[r²SCAN+rVV10] ordered GaTe0.5Se0.5 (space group C2/m, monoclinic), ultrathin sheet, 1 layer: ΔHf = -0.48 eV atom⁻¹
[PET-MAD-S 1.6 (machine-learned potential)] Au3Ba2Ge4Mg (space group P-4m2, tetragonal), silicon substituting for germanium (site 1 of 3), 1 in 16: energy of substitution = 0.10 eV
[PBEsol] Hf2ZrPd4Si4 (space group Immm): theoretical electronic band gap = 0.00 eV
[r²SCAN+SOC] Au2Cu8Si (space group C2/m), (100) surface, 6.3 Å film (remark: doubtful: it includes the strain energy of another functional's geometry): surface energy γ = 1.52 J m-2